First-principles data

crystal	system	theory	remark	²⁹Si a$_{iso}$ [MHz]	axial spin-dipolar term b of the ²⁹Si A-tensor (A∥ = a$_{iso}$ + 2b) [MHz]
diamond cubic Si	lattice vacancy adjacent to Li at an interstitial site (V$_\text{Si}$–Li$_\text{i}$), charge +1, spin 1, about C3v symmetry, nucleus: Si with 4 Si at 2.35 to 2.36 Å, 3.69 Å from the atom with the most spin, mean of 6 alike	HSE06	the isotropic part lacks core polarization	-8.17	-2.33
4H-SiC	vanadium substituting for Si adjacent to F at an interstitial site, 4H polytype, charge -1, spin 1/2, on the hexagonal site of Si, about Cs symmetry, nucleus: Si with 4 C at 1.85 to 1.90 Å, 3.1 Å from the atom with the most spin, mean of 2 alike	PBEsol on HSE06 geometries	a mean over unlike nuclei or directions; the isotropic part lacks core polarization	-30.9	-1.67